Computed values

- HfNb8 (space group C2/m): r²SCAN real dielectric function ε_1(633 nm) -4.8, optical dielectric constant (imaginary part, 633 nm) 15
- Ag2ZnGa3 (space group C2/m): r²SCAN shortest Zn–Ga distance 2.72 angstrom, shortest Ag–Ga distance 2.74 angstrom
- C3H2O4 (space group P41212): r²SCAN+rVV10 shifted to the HSE06 gap refractive index at 589 nm (E ⊥ c) 1.63, refractive index at 589 nm for light polarized along c 1.51
- YbAu4 (space group I4/m): r²SCAN 5d orbital population per Yb atom (occupied states) 2.4, occupied Yb 5d band center relative to the Fermi level -3.64 eV, 4f orbital population per Yb atom (occupied states) 13.5, occupied Yb 4f band center relative to the Fermi level -0.69 eV, 5d orbital population per Au atom (occupied states) 9.7, occupied Au 5d band center relative to the Fermi level -4.45 eV
- hexagonal potassium bismuthide (space group P63cm): r²SCAN+rVV10 splitting of the top two valence bands 0.00 eV
- PrZnGa (space group P63/mmc): r²SCAN 400–700 nm absorption cross section per volume of a sphere in water in the small-particle limit 17 μm²/μm³, 700–1350 nm absorption cross section per volume of a sphere in water in the small-particle limit 7.2 μm²/μm³
- TlAcOBr2 (space group P4/nmm): r²SCAN+rVV10 splitting of the top two valence bands 0.08 eV
- CeMgPt (space group P-62m): r²SCAN 5d orbital population per Ce atom (occupied states) 2.4, occupied Ce 5d band center relative to the Fermi level -2.40 eV, 4f orbital population per Ce atom (occupied states) 1.2, occupied Ce 4f band center relative to the Fermi level -0.26 eV, 5d orbital population per Pt atom (occupied states) 9.1, occupied Pt 5d band center relative to the Fermi level -3.50 eV
- Cu8As2P (space group Immm): r²SCAN DOS(E_F) 0.23 per eV per atom
- CuAu3Al (space group C2/m): r²SCAN 400–700 nm absorption cross section per volume of a sphere in water in the small-particle limit 25 μm²/μm³, 700–1350 nm absorption cross section per volume of a sphere in water in the small-particle limit 2.5 μm²/μm³
- Sr2YSnO6 (space group P21/c): r²SCAN principal EFG component V_zz at the Sn site 1.29 ×10²¹ V/m², η_Q(Sn) 0.41
- Mg5Co (space group C2/m): r²SCAN largest local spin moment inside an integration sphere 1.70 μ_B
- La4Co3O10 (space group P21/c): r²SCAN+U shortest Co–O distance 1.91 angstrom, shortest La–O distance 2.37 angstrom
- Y4AgIn3 (space group P4/mmm): r²SCAN Y 4d projected DOS at the Fermi level (states/eV per Y atom) 0.89, Ag 4d projected DOS at the Fermi level (states/eV per Ag atom) 0.094, In 5s projected DOS at the Fermi level (states/eV per In atom) 0.030, In 5p projected DOS at the Fermi level (states/eV per In atom) 0.24
- Cr2TiSe4 (space group Cm): r²SCAN DOS(E_F) 0.25 per eV per atom
- Pd8AuSn6 (space group R-3): r²SCAN mean net atomic charge of Pd from Bader analysis -0.47 e, mean net atomic charge of Au from Bader analysis -0.34 e, mean net atomic charge of Sn from Bader analysis 0.68 e
- CoIr3 (space group Cmmm): r²SCAN N(E_F) with SOC 0.97 per eV per atom, E_coh (SOC) 5.94 eV per atom
- La2FeC2 (space group C2/m): r²SCAN 5d orbital population per La atom (occupied states) 2.1, 4f orbital population per La atom (occupied states) 0.2, occupied La 4f band center relative to the Fermi level -1.86 eV, 3d orbital population per Fe atom (occupied states) 6.6, occupied Fe 3d band center relative to the Fermi level -2.59 eV, 2p orbital population per C atom (occupied states) 3.2
- Ba3Ca2(PO4)3F (space group P63/m): r²SCAN DOS effective mass m_d* of the conduction band 0.53 m₀, conduction band effective density of states N_c at room temperature 9.7e+18 cm⁻³, energy offset of the second conduction band from the first 0.96 eV, valence-band hole effective mass 8.0 m₀, density-of-states mass m_d* for holes 12 m₀, effective DOS N_v (T = 300 K) 1.1e+21 cm⁻³
- AgPu2O8 (space group C2/m): r²SCAN ΔE to next VB (same spin) 0.13 eV
- Am6HfO12 (space group R-3): r²SCAN ρλ along the worst axis 91.5 ×10⁻¹⁶ Ω m², transport spin polarisation 100 %
- Ce3Au2Sb3 (space group P63/mmc): r²SCAN+rVV10 magnetic moment per atom 0.00 Bohr magnetons per atom
- ReNClF5 (space group P21/m): r²SCAN+rVV10 shortest N–Cl distance 1.57 angstrom, shortest Re–N distance 1.73 angstrom, shortest Re–F distance 1.85 angstrom
- YPdAl4Ge2 (space group R-3m): r²SCAN DOS(E_F) 0.19 per eV per atom